Calculated properties

Q: What does r²SCAN+rVV10 give for monoclinic AgCd2GaSe2S2 (010) (Cm)?
A: The ionization potential is 5.82 eV.

Task: estimate the r²SCAN+rVV10 result for In4GeSb2Te (I-42m).
Answer: calculated least direct gap 0.14 eV and calculated band gap with spin-orbit coupling 0.00 eV

Task: estimate the r2SCAN result for hexagonal Sr3Cu8Sn4 (P63mc).
Answer: formation energy -0.28 eV per atom

Task: estimate the G0W0@r²SCAN result for monoclinic BaMg2S3 (C2/m).
Answer: calculated band gap by G0W0 3.62 eV

Task: estimate the r²SCAN+D4 result for monoclinic V2O2(OH)3 (Cm).
Answer: net magnetic moment 0.00 μB per atom

Q: What does r2SCAN give for orthorhombic Au2SnO3 (P212121)?
A: The formation energy is -0.60 eV per atom.

Q: What does r2SCAN give for a neutral missing Zn atom in tetragonal Zn2SiTe4 (I-42m) (at the Zn-rich extreme)?
A: The formation energy is 2.45 eV.

Q: What does r²SCANh give for YTa3N6 (P21/m)?
A: The calculated least direct gap is 1.38 eV, the density is 10.53 g/cm³ and the energy above competing phases is 57 meV/atom.

Task: estimate the the study of adsorption in HSE06 (starting from r²SCAN's structures) result for rhombohedral La2CSe (10-14) (R-3m) (slab: large).
Answer: adsorption energy of Cl by HSE06 -1.64 eV

Q: What does r2SCAN give for tetragonal Ta3Pd7Au2 (I4/mmm)?
A: The density is 14.93 g/cm³, the energy above competing phases is 22 meV/atom, the cohesive energy is 5.34 eV/atom and the states at Fermi level is 0.42 per eV per atom.

Task: estimate the r2SCAN result for monoclinic Ba3BiRu2O9 (001) (C2/c).
Answer: surface energy 0.61 J/m²

Q: What does r2SCAN give for rhombohedral Ba24Bi15TaO64 (R3m)?
A: The density is 6.59 g/cm³, the energy above competing phases is 97 meV/atom and the cohesive energy is 4.62 eV/atom.

Q: What does r²SCAN+rVV10 give for hexagonal Nb3Se4 (P63/m)?
A: The density is 6.50 g/cm³, the energy above competing phases is -37 meV/atom, the cohesive energy is 5.48 eV/atom and the states at Fermi level is 0.45 per eV per atom.

Task: estimate the r²SCAN+rVV10 result for zinc telluride (nonmagnetic calculation).
Answer: density 5.70 g/cm³ and cohesive energy 2.63 eV/atom
When ZnTe (F-43m) is measured, the cohesive energy is 2.28 eV per atom (printed per chemical bond, four bonds per atom pair). When ZnTe (cubic, F-43m) is measured, the density is 5.51 g/cm³ (298 K).

Q: What does r2SCAN give for tetragonal ordered CaHg0.5Zn0.5S2 (I-42m)?
A: The formation energy is -1.32 eV per atom.

Task: estimate the r2SCAN result for LaMg2Si2 (P4/mmm) (elements: La and Mg).
Answer: energy of the cheapest swap of La and Mg 4.11 eV